Simulation summary

1. Mo(110) surface under thermal ALD of Mo with MoOCl4, CH3CH2I and H2 supplied in turn, doses: 10 Pa for 2 s then 100 Pa for 10 s then 100 Pa for 10 s, with 5 s purges: a mean-field microkinetic model on optB88-vdW//rev-vdW-DF2 (worse than guessing on published processes) (remark: this model missed its lab check; saturation is unsure, as dense layers rebuild the surface; no growth of Mo, with solid MoO2 favoured; that may be false, as this functional puts deposition too far uphill) net Mo gain per ALD cycle at a substrate temperature of 200 °C 0.00 atoms/nm², net Mo gain per ALD cycle at a substrate temperature of 300 °C 0.00 atoms/nm², net Mo gain per ALD cycle at a substrate temperature of 400 °C 0.00 atoms/nm²
2. thermal ALD of Mo3Si on Si-terminated Mo3Si(110) using MoO2Br2, SiH4 and H2 in sequence, doses: 10 Pa for 2 s then 100 Pa for 10 s then 100 Pa for 10 s, with 5 s purges: a mean-field microkinetic model on r2SCAN+rVV10//rev-vdW-DF2 (worse than guessing on published processes) (remark: this model missed its lab check; some by-products' volatility is assumed; saturation is unsure, as dense layers rebuild the surface; self-limited growth, off the film's composition, with solid SiO2 favoured) net Mo gain per ALD cycle at a substrate temperature of 100 °C 0.63 atoms/nm², net Si gain per ALD cycle at a substrate temperature of 100 °C 1.3 atoms/nm², net Mo gain per ALD cycle at a substrate temperature of 200 °C 0.22 atoms/nm², net Si gain per ALD cycle at a substrate temperature of 200 °C 0.43 atoms/nm², net Mo gain per ALD cycle at a substrate temperature of 300 °C 0.47 atoms/nm², net Si gain per ALD cycle at a substrate temperature of 300 °C 0.94 atoms/nm²